Calculated properties

optB88-vdW//r2SCAN+rVV10 gives HfCl4 adsorbed on a full inhibitor layer of aniline (bound by aniline + OH* → C6H6N* + H2O; 4.6 per nm²), less one molecule per cell, on hydroxylated monoclinic HfO2(-111) surface with 2.3 terminal and 2.3 bridging OH groups per nm² (1.31 nm² supercell) (remark: not checked against measurements) a molecular ΔE_ads (negative for binding) of -0.75 eV.